Within DFT-PBEsol, GST-124 (R-3m) is found to have a volume of 28.9 Å³ per atom.